First-principles data

Formula  Symmetry  System  Theory  Remark  Result
KNaSmTaO₅  P4/nmm  -  HSE06 hybrid DFT  -  magnetic moment 0.6 μB/atom
FePt3Ga  C2/c  (100) surface, 8.7 Å film  HISS  -  calculated band gap 0.0 eV
Rh₅NiIn₆  P2/m  neutral vacancy on the indium sublattice (next to 6 In, 1 Ni and 7 Rh), supercell size: 24 atoms, reference: pure elements  TM  doubtful: it includes the strain energy of another functional's geometry  formation energy 2.7 eV
YbAl2Ge2  P-3m1  (0001) surface, 20.2 Å film  r2SCAN+SOC  -  work function 4.1 eV
CrCo₇  P-6m2  neutral vacancy on the cobalt sublattice (site 3 of 3), simulation box of 24 atoms  r2SCAN meta-GGA  -  density of states within about 0.4 eV of the Fermi level 0.948 states/eV per atom; spin polarisation near the Fermi level -35.84 %; net spin moment of the cell 44.95 μB; largest spin moment on one atom 2.959 μB
Ga6NP2As3  Pm  S substituting for N, 1 in 4  r2SCAN+rVV10  -  substitution energy -1.8 eV
IrCo (11-20)  P-6m2  7.9 Å thick film  HSE06 hybrid DFT  -  magnetic moment 1.4 μB/atom
W₂NiB₂  Immm  -  r2SCAN+SOC  -  density of states within about 0.4 eV of the Fermi level 0.274 states/eV per atom
hcp Ag  P6₃/mmc  tantalum on a lattice site, 1 out of 36  r2SCAN+SOC  -  density of states within about 0.4 eV of the Fermi level 0.346 states/eV per atom
Y₂PdPtGa₄Al₈  I4/mmm  -  MGGAC  -  density of states within about 0.4 eV of the Fermi level 0.207 states/eV per atom
BiIn₂Sb₃Te₉  Cm  freestanding sheet, number of layers: 1  HSE06+D3  -  mean distance to the nearest neighbour 2.962 Å; height between the outermost atoms 7.370 Å; lattice constant a 4.262 Å; lattice constant b 22.00 Å
MnSb2S4  P-1  P substituting for S (site 4 of 4), 1 in 16  rVV10  not the ground state  net spin moment of the cell 19 μB; largest spin moment on one atom 4.250 μB